Simulation summary

At the mBEEF level, Ag4BC in P4/mmm shows a volume of 14.6 Å³ per atom.
According to AM05, BaMgIn3 in I-4m2 has an energy of formation of -0.38 eV per atom.
According to EV93, K2CdPbO4 in P2/m has a mean electronic relative permittivity of 4.049 and a long-wavelength refractive index (mean over directions) of 2.012.
According to GGA-PBEsol, In3Al2P3Sb2 in R3m (+2.25% [11-20]/[0001] shear strain) has an energy relative to the unstrained cell of 1.050 meV/atom and a shear stress of 0.562 GPa.
At the mBEEF level, TaRuN2 in Pmma (remark: doubtful: it includes the strain energy of another functional's geometry) shows an energy of formation of -0.26 eV per atom.
According to GGA-PBEsol, Ba5SrSSe3Te2 in Cm has a bulk modulus of 38 GPa.
At the TM level, ScGaAl2N4 in Cmmm (uniaxially strained by -1.2% along [100]) shows an energy relative to the unstrained cell of 1.789 meV/atom and a uniaxial stress, positive in tension of -4.784 GPa.
At the GGA-PBEsol level, LiFeSn2O6 in R3 (remark: not the ground state) shows a bulk modulus of 136 GPa.
At the r2SCAN+rVV10 level, MgPbP2O8 in C2/m shows a mean electron mass of 0.70 electron masses.
According to HSE06 hybrid DFT, CsKPdI2Cl2 in P2/m has an energy of formation of -1.39 eV per atom.
At the r2SCAN meta-GGA level, W7Ge in Pm-3 (using the V7Ge cell parameters) shows a mean distance to the nearest neighbour of 2.427 Å and a mean distance from the W site to its first shell of neighbours of 2.742 Å.
At the DFT-LDA level, Hg2IrCu3 in R-3m shows a density of states within about 0.4 eV of the Fermi level of 0.421 states/eV per atom.
At the PET-MAD-S 1.6 (machine-learned potential) level, Ga3AlPAs3 in Amm2 shows an energy of formation of -0.50 eV per atom.
According to GGA-PBEsol, InCrO2 in R-3m (+1.5% biaxial strain in the (11-20) plane) has a lowest optical phonon at the zone centre (negative if imaginary) of 60.47 cm⁻¹.
At the PET-OMAD-S (machine-learned potential) level, MgSc3C in Pm-3m shows a longitudinal speed of sound in a polycrystal of 7.323 km/s, a transverse speed of sound in a polycrystal of 4.383 km/s and an elastic Debye temperature of 542.7 K.
According to r2SCAN meta-GGA, PbSi7 in Cmm2 has a density of 3.587 g/cm³, a mean distance to the nearest neighbour of 2.393 Å, a lattice constant a of 3.935 Å, a lattice constant b of 9.579 Å, a lattice constant c of 9.917 Å and a mean distance from the Pb site to its 4 nearest neighbours of 2.649 Å.
At the r2SCAN meta-GGA level, NaAgPtH6 in P312 shows a mean electron mass of 0.59 electron masses.
According to GGA-PBEsol, BaGeO in R-3m has a volume of 24.5 Å³ per atom.
According to r2SCAN meta-GGA, HfSnO4 in C2/c has a volume of 11.3 Å³ per atom.
At the SevenNet-0 (machine-learned potential) level, Lu2S2O6ClF in Pm shows a bulk modulus of 44 GPa.
According to MS2, CaLaCuGa in F-43m has a density of states within about 0.2 eV of the Fermi level of 0.665 states/eV per atom and a mean Fermi velocity of 4.482 10⁵ m/s.
At the GGA-PBEsol level, Al2NP in P-4m2 shows a calculated band gap of 1.30 eV.
At the optPBE-vdW level, CoPt2Cu in P4/mmm shows a volume of 13.9 Å³ per atom.
According to PET-MAD-S 1.6+D3(BJ) (machine-learned potential), K2TaSCl5 in I4mm (remark: without LO-TO splitting) has a top optical phonon of 480 cm⁻¹.